DFT results

Calculations on HfCl4 adsorbed on a full inhibitor layer of HCOOH (bound by HCOOH + OH* → CHO2* + H2O; 4.1 per nm²), less one molecule per cell, on amorphous SiO2 film surface with an areal OH density of 4.1/nm² (1.45 nm² cell, gas at 10 Pa) with transition-state theory on ωB97M-V//r2SCAN+rVV10 (remark: not checked against measurements; one patch of a glass that a learned potential made; the slab has a lower form; with estimated vibrations) yield a log10(equilibrium coverage) of the molecularly adsorbed species at 250 °C, as a fraction of sites and with reactions neglected of -1.6.